formula, symmetry, theory, result
TiW3(PO4)6, P1, r²SCAN+U shifted to the HSE06 gap, refractive index at 589 nm in a direction 65° from the a axis 1.86; refractive index at 589 nm in a direction 26° from the a axis 1.92; refractive index at 589 nm at 16° to the c axis 2.00
Na2CuNiF7, Imma, r²SCAN+U shifted to the HSE06 gap, "refractive index at 589 nm for light polarized along a 2.87; index of refraction for b-polarized light (589 nm) 2.96; n (E ∥ c, λ = 589 nm) 2.13"
monoclinic Ba2BiSbO6, -, r²SCAN shifted to the HSE06 gap, index of refraction for b-polarized light (589 nm) 2.22; refractive index at 589 nm in a direction 21° from the a axis 2.23; refractive index at 589 nm at 14° to the c axis 2.25
KSmSe2, R-3m, r²SCAN+rVV10 shifted to the HSE06 gap, "real part of the refractive index at 589 nm with the electric field perpendicular to c 2.50; n (E ∥ c, λ = 589 nm) 2.31"
Ba3Er2O5Cl2, I4/mmm, r²SCAN shifted to the HSE06 gap, "real part of the refractive index at 589 nm with the electric field perpendicular to c 1.90; n (E ∥ c, λ = 589 nm) 1.91"
Na3Li2I3Br2, I4/mmm, r²SCAN+rVV10 shifted to the HSE06 gap, "real part of the refractive index at 589 nm with the electric field perpendicular to c 1.84; n (E ∥ c, λ = 589 nm) 1.83"
Bi4(P2S6)3, P21/c, r²SCAN+rVV10 shifted to the HSE06 gap, refractive index along c* at a wavelength of 589 nm 2.85; index of refraction for b-polarized light (589 nm) 3.00; refractive index at 589 nm for light polarized along a 3.08
C7H6ClNO4S, P-1, r²SCAN+rVV10 shifted to the HSE06 gap, refractive index at 589 nm at 43° to the c axis 1.57; principal refractive index at 589 nm (34° from b) 1.94; refractive index at 589 nm in a direction 40° from the a axis 2.04
KEuP4O12, P21, r²SCAN shifted to the HSE06 gap, refractive index at 589 nm in a direction 28° from the a axis 1.60; index of refraction for b-polarized light (589 nm) 1.61; refractive index at 589 nm at 26° to the c axis 1.62
K10PbHf3Mo12O48, R-3, r²SCAN shifted to the HSE06 gap, "real part of the refractive index at 589 nm with the electric field perpendicular to c 1.93; n (E ∥ c, λ = 589 nm) 1.97"
CuAlSnSe4, Imma, r²SCAN shifted to the HSE06 gap, "refractive index at 589 nm for light polarized along a 2.95; index of refraction for b-polarized light (589 nm) 3.06; n (E ∥ c, λ = 589 nm) 3.13"
SrGd2O4, Pnma, r²SCAN shifted to the HSE06 gap, "refractive index at 589 nm for light polarized along a 1.98; index of refraction for b-polarized light (589 nm) 2.03; n (E ∥ c, λ = 589 nm) 2.01"
BaCeN2, P63/mmc, r²SCAN shifted to the HSE06 gap, "real part of the refractive index at 589 nm with the electric field perpendicular to c 3.69; n (E ∥ c, λ = 589 nm) 3.85"
CsRbK2V2O7, C2/m, r²SCAN shifted to the HSE06 gap, refractive index at 589 nm at 43° to the c axis 1.73; index of refraction for b-polarized light (589 nm) 1.81; refractive index at 589 nm in a direction 29° from the a axis 1.83
Na3Ba2NpSe6, C2/m, r²SCAN+rVV10 shifted to the HSE06 gap, refractive index at 589 nm for light polarized along a 2.36; index of refraction for b-polarized light (589 nm) 2.46; refractive index along c* at a wavelength of 589 nm 2.50
PbCdCl4, C2/m, r²SCAN shifted to the HSE06 gap with spin–orbit coupling, "refractive index (589 nm, nearly ⊥ bc plane) 1.98; index of refraction for b-polarized light (589 nm) 2.06; refractive index at 589 nm at 7° to the c axis 2.11"